First-principles data

Calculations on rhombohedral KPbCo2Br8 (potassium lead cobalt bromide) (No. 148) with HSE06 yield a theoretical lowest direct bandgap of 0.24 eV.
Calculations on triclinic U2Np3O10 (uranium neptunium oxide) (No. 2) with r2SCAN+U yield a theoretical lowest direct bandgap of 0.78 eV and a bandgap calculated with spin–orbit coupling (SOC) of 0.70 eV.
Calculations on monoclinic Rb2UI4Cl2 (No. 12) with HSE06 yield a theoretical lowest direct bandgap of 2.46 eV.
Calculations on monoclinic InAlSnF6 (indium aluminum tin fluoride) (No. 8) with HSE06 yield a theoretical lowest direct bandgap of 4.41 eV, a bandgap calculated with spin–orbit coupling (SOC) of 4.38 eV and a theoretical lowest direct bandgap including spin-orbit interaction of 4.38 eV.
Calculations on triclinic C16H17ClO4 (No. 2) with r2SCAN+rVV10 yield a theoretical lowest direct bandgap of 3.66 eV.
With HSE06, we obtain for orthorhombic RbHg2I (rubidium mercury iodide) (No. 63) a theoretical lowest direct bandgap of 2.05 eV, a bandgap calculated with spin–orbit coupling (SOC) of 1.31 eV and a theoretical lowest direct bandgap including spin-orbit interaction of 1.89 eV.
With HSE06, we obtain for Cs3ScF6 (P21/c) a theoretical lowest direct bandgap of 8.59 eV and a bandgap calculated with spin–orbit coupling (SOC) of 8.48 eV.
With HSE06, we obtain for rhombohedral CeCr6S8 (cerium chromium sulfide) (No. 148) a theoretical lowest direct bandgap of 0.55 eV.
With HSE06, we obtain for CdZn2F6 (C2/m) a theoretical lowest direct bandgap of 6.01 eV and a bandgap calculated with spin–orbit coupling (SOC) of 5.51 eV.
With r2SCAN, we obtain for MgMn5Se6 (C2/m) a theoretical lowest direct bandgap of 1.74 eV.
With HSE06, we obtain for cubic Ba4As2Se (No. 227) a theoretical lowest direct bandgap of 1.65 eV and a bandgap calculated with spin–orbit coupling (SOC) of 1.60 eV.
With HSE06, we obtain for monoclinic K3PbCe2S6 (potassium lead cerium sulfide) (No. 12) a theoretical lowest direct bandgap of 0.28 eV.
With HSE06, we obtain for monoclinic Rb3Rh2IrSe6 (rubidium rhodium iridium selenide) (No. 12) a theoretical lowest direct bandgap of 1.93 eV, a bandgap calculated with spin–orbit coupling (SOC) of 1.70 eV and a theoretical lowest direct bandgap including spin-orbit interaction of 1.85 eV.
Calculations on tetragonal Rb2YbMgAs2 (rubidium ytterbium magnesium arsenide) (No. 115) with HSE06 yield a theoretical lowest direct bandgap of 1.26 eV, a bandgap calculated with spin–orbit coupling (SOC) of 0.72 eV and a theoretical lowest direct bandgap including spin-orbit interaction of 0.77 eV.
Calculations on tetragonal CdZnSi2As4 (No. 82) with GW (G0W0@r2SCAN) yield a theoretical lowest direct bandgap of 1.78 eV, a VBM quasiparticle weight Z of 0.78, a quasiparticle weight at the conduction band minimum of 0.78, a bandgap calculated with spin–orbit coupling (SOC) of 1.72 eV and a theoretical lowest direct bandgap including spin-orbit interaction of 1.72 eV.
Calculations on rhombohedral Cs2NaV3F12 (cesium sodium vanadium fluoride) (No. 148) with HSE06 yield a theoretical lowest direct bandgap of 3.31 eV.
Calculations on monoclinic Na2Fe(CO3)(SO4) (No. 11) with HSE06 yield a theoretical lowest direct bandgap of 4.24 eV.
Calculations on triclinic C26H32N2O2 (No. 1) with HSE06 yield a theoretical lowest direct bandgap of 3.25 eV and a bandgap calculated with spin–orbit coupling (SOC) of 3.25 eV.
With HSE06, we obtain for orthorhombic LiCdPO4 (No. 62) a theoretical lowest direct bandgap of 5.24 eV and a bandgap calculated with spin–orbit coupling (SOC) of 5.21 eV.
Calculations on monoclinic Cs2LiVF6 (cesium lithium vanadium fluoride) (No. 12) with HSE06 yield a theoretical lowest direct bandgap of 3.62 eV.
Calculations on 6H-SrIrO3 with HSE06 yield a theoretical lowest direct bandgap of 0.33 eV.
Calculations on orthorhombic LiBaCeO3 (lithium barium cerium oxide) (No. 63) with HSE06 yield a theoretical lowest direct bandgap of 1.92 eV.
With r2SCAN, we obtain for trigonal KNaIrF6 (potassium sodium iridium fluoride) (No. 149) a theoretical lowest direct bandgap of 0.58 eV.
With HSE06, we obtain for orthorhombic KLaSiO4 (No. 62) a theoretical lowest direct bandgap of 6.47 eV and a bandgap calculated with spin–orbit coupling (SOC) of 6.46 eV.
Calculations on monoclinic In2O(TeO3)2 (No. 15) with r2SCAN yield a theoretical lowest direct bandgap of 3.26 eV and a bandgap calculated with spin–orbit coupling (SOC) of 3.11 eV.
Calculations on Cs2Pd(N3)4 (P21/c) with HSE06 yield a theoretical lowest direct bandgap of 3.03 eV and a bandgap calculated with spin–orbit coupling (SOC) of 2.99 eV.
Calculations on rhombohedral FrRb2Au3Sb2 (francium rubidium gold antimonide) (No. 166) with HSE06 yield a theoretical lowest direct bandgap of 1.59 eV, a bandgap calculated with spin–orbit coupling (SOC) of 1.41 eV and a theoretical lowest direct bandgap including spin-orbit interaction of 1.57 eV.
Calculations on CaP4 (P21/c) with HSE06 yield a theoretical lowest direct bandgap of 1.71 eV and a bandgap calculated with spin–orbit coupling (SOC) of 1.08 eV.
Calculations on monoclinic Rb2BiPuTe4 (rubidium bismuth plutonium telluride) (No. 10) with HSE06 yield a theoretical lowest direct bandgap of 1.71 eV.
With r2SCAN+rVV10, we obtain for monoclinic C17H17NO4Zn (No. 5) a theoretical lowest direct bandgap of 3.91 eV.
With r2SCAN+rVV10, we obtain for K3Sn2Br7 (I4/mmm) a theoretical lowest direct bandgap of 0.96 eV and a bandgap calculated with spin–orbit coupling (SOC) of 0.76 eV.
When NaInS2 (R-3m) is measured, the band gap is 2.3 eV. With HSE06, we obtain for rhombohedral NaInS2 (sodium indium sulfide) (No. 166) a theoretical lowest direct bandgap of 3.03 eV and a bandgap calculated with spin–orbit coupling (SOC) of 2.80 eV.